Calculated properties

* Sr2Ca2Sb2Se (space group I4/mmm): HSE electron effective mass m* 0.29 mₑ
* Pd6FeHf (space group P4/mmm): GGA-PBEsol (remark: not the ground state) cell volume per atom 14.8 Å³/atom
* CdPdZrMg (space group F-43m): GGA-PBEsol (remark: without LO-TO splitting) highest-frequency Γ mode without LO–TO splitting 244 cm^-1
* Pt7Pb (space group Fm-3m), -2% biaxial strain in the (110) plane: SevenNet-0 (machine-learned potential) E_strained − E_unstrained 6.665 meV atom⁻¹, mean in-plane stress σ_∥ (positive = tensile) -3.420 GPa
* SrNa4CS (space group P-6m2): r²SCAN cell volume per atom 23.4 Å³/atom
* ZnNb4C2As (space group P-6m2): MS-B86bl calculated VBM–CBM gap 0.00 eV
* GaMgF5 (space group C2/c), -1.2% biaxial strain parallel to (100): GGA-PBEsol cell volume per atom 11.7 Å³/atom
* CuHgBrI (space group P3m1): PET-OMat-S (machine-learned potential) modulus of rigidity (Hill average) 4.19 GPa, VRH Young's modulus 11.79 GPa, elastic constant C11 26.58 GPa, elastic constant C12 17.03 GPa, elastic constant C13 15.74 GPa, elastic constant C33 40.60 GPa
* BTe (space group Fmm2), shear strain of +2.25% between the [010] and [100] directions: HSE calculated VBM–CBM gap 1.99 eV
* Pt3SnTe8 (space group P-3m1): HSE06+D3(BJ) electronic density of states near the Fermi level (within about 0.4 eV) 0.275 states/eV per atom
* Al3Ir2Mn (space group P4/mmm), -3.6% biaxial strain parallel to (110): vdW-DF-cx electronic density of states near the Fermi level (within about 0.2 eV) 0.425 states/eV per atom, degree of spin polarisation around E_F -67.91 %, maximum site-projected spin moment 1.445 μB
* ordered Mg0.8Zn0.2Se0.2Te0.8 (space group Cm): PBEsol+D4 (remark: doubtful) hole effective mass m_h* harmonically averaged over directions 0.389 mₑ